DFT results

Task: estimate the DFT-r2SCAN result for Sc6AsP2S3 [No. 12].
Answer: principal EFG component Vzz at the As site 0.33 ×10²¹ V/m², (Vxx − Vyy)/Vzz at the As site 0.37, unsigned quadrupole coupling constant (QCC) of As 2.47 MHz, position of the highest-frequency peak in the arsenic NQR spectrum 1.26 MHz, principal EFG component Vzz at the P site 0.23 ×10²¹ V/m² and (Vxx − Vyy)/Vzz at the P site 0.13

Q: What does r2SCAN+rVV10 give for InZn4Se5 [No. 160]?
A: The volumetric mass density is 5.28 g cm⁻³.